formula & symmetry & system & functional & remark & weakest principal silicon-29 hyperfine coupling [MHz] & intermediate-magnitude principal value of the ²⁹Si hyperfine tensor [MHz] & ²⁹Si A-tensor eigenvalue of greatest magnitude [MHz] \\
\hline
diamond cubic Si & Fd-3m & Cu on Si's site, charge +1, spin 1, about C3v symmetry, nucleus: Si with 3 Si at 2.34 to 2.38 Å and 1 Cu at 2.35 Å, 2.35 Å from the atom with the most spin, mean of 3 alike & DFT-HSE06 & the ground state is unsure; the isotropic part lacks core polarization & -34.9 & -35.7 & -84.6 \\